Simulation summary

LAK on r2SCAN geometries predicts that an O atom (bonded to 2 In and 2 Zn; 3.09 Å from the defect) at an O vacancy holding one H (charge +1; as H on metal; the missing O was bonded to 1 In, 1 Ga and 1 Zn; nearest metals Ga at 1.7 Å, Zn at 1.8 Å, In at 2.3 Å, Zn at 3.4 Å and In at 3.5 Å) in non-crystalline In–Ga–Zn oxide with [In]:[Ga]:[Zn] = 5:1:3 (remark: such values missed their lab check; a learned potential made the glass) has a quadrupole coupling C_Q of ¹⁷O of 1.18 MHz.

r²SCAN gives an O atom (neighbours Ga at 1.87 Å (which has 4 O), Zn at 2.00 Å (4 O), Zn at 2.07 Å (4 O), Zn at 2.15 Å (4 O); 3.15 Å from the defect) at an O vacancy (charge +2; the missing O was bonded to 1 In, 1 Ga and 2 Zn; nearest metals Zn at 2.6 Å, In at 2.6 Å, Ga at 2.7 Å, Zn at 2.8 Å and Ga at 3.2 Å) in non-crystalline In–Ga–Zn oxide with [In]:[Ga]:[Zn] = 1:1:4 (remark: such values missed their lab check; a learned potential made the glass) a quadrupole coupling C_Q of ¹⁷O of -2.68 MHz and a field-gradient asymmetry η of 0.42.

HSE06 on r2SCAN geometries predicts that an O atom (neighbours Zn at 1.89 Å (which has 3 O), Zn at 1.99 Å (4 O), Zn at 2.10 Å (6 O), In at 2.19 Å (6 O); 2.65 Å from the defect) at an O vacancy (charge 0; the missing O was bonded to 1 In and 3 Zn; nearest metals In at 1.9 Å, Zn at 2.0 Å, Zn at 2.3 Å, Zn at 2.4 Å and In at 2.9 Å) in a-InZnO (In:Zn = 1:1) (remark: such values missed their lab check; a learned potential made the glass; it may ionize in a larger cell; the sign means little, as η is near 1) has a quadrupole coupling C_Q of ¹⁷O of 2.93 MHz and a field-gradient asymmetry η of 0.94.

LAK on r2SCAN geometries gives an O atom (bonded to 4 In; 2.74 Å from the defect) at an O vacancy holding two H (charge 0; as two H on metals; the missing O was bonded to 3 In and 1 Ga; nearest metals In at 2.1 Å, Ga at 2.2 Å, In at 2.3 Å, In at 2.4 Å and In at 3.3 Å) in a-InGaO (In:Ga = 3:1) (remark: such values missed their lab check; a learned potential made the glass) a quadrupole coupling C_Q of ¹⁷O of 1.96 MHz.